O_i in a-In-Ga-O (In:Ga = 2:1), at a site where it rests at charge 0 as a peroxide ion, with O bonded to In at 2.14 Å, In at 2.15 Å, and O bonded to In at 2.27 Å, In at 2.28 Å, In at 2.63 Å, Fermi level at the conduction band minimum, against ½O2 | HSE06 (remark: a learned potential made the glass; not checked against measurements, and a related check on crystals missed; a single hole may be bound too weakly; one site in one model; a lower form of another sort isn't counted) | ΔE_f (charge -1): 0.76 eV
gaseous CrI⁺, quintet, cation of: chromium monoiodide | ωB97X-D3(BJ) | net Hirshfeld charge on the Cr atom: 0.83 e | net Hirshfeld charge on the I atom: 0.17 e | Hirshfeld ρ_s(Cr): 4.41 | Hirshfeld ρ_s(I): -0.41
methylated amorphous SiO2 with 2.8 Si-CH3/nm² and 1.4 OH/nm² (model of SiOCH), (tert-butylimido)tris(dimethylamido)tantalum adsorbed, cell footprint 1.45 nm² | r2SCAN+rVV10 (remark: not checked against measurements; one patch of a glass that a learned potential made; the slab may have a lower form) | adsorption energy of the intact molecule, negative when bound: -1.10 eV
cleavage of the Co(SiCl3)(CO)–CO bond in gas-phase Co(SiCl3)(CO)2 | PBE0-D3(BJ)//ωB97X-D3(BJ) (remark: not checked against measurements; a ground state's spin is unsure) | 0 K bond dissociation energy: 0.98 eV
[In(HP2O7)(OH)(H2O)3]⁻ dissolved in water, octahedral, singlet, ligand bound by 2 phosphoryl O, protonated at phosphoryl O; ligand, in any protonation state: pyrophosphate | ωB97M-V/SMD//B3LYP-D4 with no outer waters | ε_HOMO: -9.961 eV | orbital energy of the possibly diffuse LUMO: 0.280 eV | implicit-solvent free energy of solvation: -447.8 kJ mol⁻¹ | electric dipole moment μ (centre-of-mass origin): 24.33 D
amorphous indium-zinc oxide (1:3 In:Zn), Zn atom (bonded to 4 O; to 5 O without the defect; 2.41 Å from the defect) at an O vacancy holding two H (charge +2; as one H on metal and a hydroxyl; the missing O was bonded to 1 In and 3 Zn; nearest metals Zn at 2.0 Å, Zn at 2.3 Å, Zn at 2.4 Å, In at 2.4 Å and Zn at 3.2 Å) | HSE06 on r2SCAN geometries (remark: such values missed their lab check; a learned potential made the glass) | nuclear quadrupole coupling constant C_Q of ⁶⁷Zn: -26.6 MHz
Pb2P3O10 in Cm, r2SCAN structure, axes c < a < b | LAK + Boltzmann transport with a constant relaxation time (remark: the same calculation in r2SCAN missed its lab check on Hall coefficients for a constant mean free path; a component's sign depends on the scattering that is assumed; so anisotropic that a polycrystal's value can lie far from the mean) | ordinary Hall effect (OHE) coefficient averaged over orientations at 295 K (weak field, negative for electrons): 3.82 ×10⁻¹⁰ m³/C
Zr-O bond breaking by H2O in the water-solvated Zr(OH)2F-OZr(OH)3 cluster model of ZrO2, hydrolytic cleavage in neat water with 3 additional explicit waters | LC-ωPBE-D3(BJ)/SMD//B3LYP-D4 (remark: this method missed its lab check; includes the metal's uptake of water; the metal may hold too few waters; forms with a further bridge, which can be much lower, were left out) | reactant-complex free energy at 25 °C, referenced to the free reactants: -89.3 kJ mol⁻¹ | free energy change from the separate reactants to the Zr-O bond-breaking transition state at 25 °C: -34.7 kJ mol⁻¹ | ΔG(separated reactants → product complex) at 25 °C: -56.3 kJ mol⁻¹
Ru_3/RuO2(110) (clean surface), no chemical reaction with the support | r2SCAN+rVV10 (remark: this method missed its lab check; rests on an intact structure that is metastable against reacting with the surface; the slab's magnetism may be an artefact; the heaped form may be barely stable, or a saddle) | energy of the heaped or upright form less the flat-lying form: 1.25 eV
oxygen vacancy with incorporated nitrogen near the interface between amorphous Al2O3 and the amorphous In3GaZn2O8 beneath it, at a depth of 5.2 Å in amorphous Al2O3 from interface 1 | HSE06 (remark: one site in one model; a nearby site is lower; a lower state of another sort isn't counted; a lower structure may be missing; not checked against measurements) | energy released on binding a free N atom, with the Fermi level at the valence-band maximum of amorphous In3GaZn2O8: 0.77 eV | nitrogen binding energy (positive when bound, relative to the free atom) for a midgap Fermi level in amorphous In3GaZn2O8: 1.90 eV | energy released on binding a free N atom, with the Fermi level at the conduction-band minimum of amorphous In3GaZn2O8: 4.07 eV
the gas-phase dissociative ionization e⁻ + GeH2FCl → GeH2Cl + F⁺ + 2 e⁻ | B2GP-PLYP-D3(BJ)//ωB97X-D3(BJ) (remark: not checked against measurements) | thermochemical threshold at 0 K: 22.75 eV
a-Al2O3 slab with 7.2 surface OH per nm², reaction Hhfac → hfac* + H* (by O-H scission; Hhfac = hexafluoroacetylacetone (enol)), 1.11 nm² supercell, gas pressure 10 Pa | transition-state theory on ωB97M-V//r2SCAN+rVV10 (remark: r2SCAN+rVV10 missed its lab check on sticking probabilities; no saddle was found; one patch of a glass that a learned potential made; the path is probably at a poor site; the product can fall back, so it assumes a further step that takes 1 s; the slab has a lower form; with estimated vibrations) | log10 of the site-normalised net rate (s⁻¹) at 150 °C, parallel reactions not considered: -4.1 | log10 of the site-normalised net rate (s⁻¹) at 250 °C, parallel reactions not considered: -6.1 | log10 of the site-normalised net rate (s⁻¹) at 350 °C, parallel reactions not considered: -7.6 | log10 of the site-normalised net rate (s⁻¹) at 450 °C, parallel reactions not considered: -8.7